Simulation summary

crystal, space group, case, functional, result, experiment
rhombohedral CsBrI6, R-3m, -, HLE16, onset of strong absorption (10 per μm) 1.550 eV; reflectance at 589 nm 29.92 %; refractive index at 589 nm 3.293; refractive index at 193 nm 1.531; extinction coefficient at 193 nm 0.000, -
tetragonal In4Ga3AlSb8, P-4m2, -, r2SCAN0, onset of strong absorption (10 per μm) 2.277 eV; reflectance at 589 nm 35.61 %; refractive index at 589 nm 3.933; extinction coefficient at 193 nm 2.757, -
thortveitite-type scandium pyrogermanate, -, external pressure of 12 GPa, HSE06, onset of strong absorption (10 per μm) 7.264 eV; reflectance at 589 nm 7.956 %; refractive index at 589 nm 1.786; extinction coefficient at 589 nm 0.000; extinction coefficient at 193 nm 0.000, Sc2Ge2O7 (C2/m) at ambient pressure: refractive index 1.847
MgPbP2, I-42d, +2.4% uniaxial strain along [001], GAM, onset of strong absorption (10 per μm) 1.390 eV; reflectance at 589 nm 34.99 %; refractive index at 589 nm 3.182; extinction coefficient at 589 nm 1.446; refractive index at 193 nm 1.567; extinction coefficient at 193 nm 2.183, -